DFT results

1. C vacancy near the SiO₂/4H-SiC interface on the polar faces (model 3), 5.8 Å into 4H-SiC from interface 2 (C face, (0001̄), 4H-SiC/SiO₂), site bonded to 4 Si: r²SCAN (remark: one site in one model; the same calculation in HSE06 missed its lab check) trap energy ET − EV for the +2/+1 transition, with EV of 4H-SiC 1.07 eV, trap energy ET − EV for the +1/0 transition, with EV of 4H-SiC 1.30 eV, trap energy ET − EV for the 0/-2 transition, with EV of 4H-SiC 2.33 eV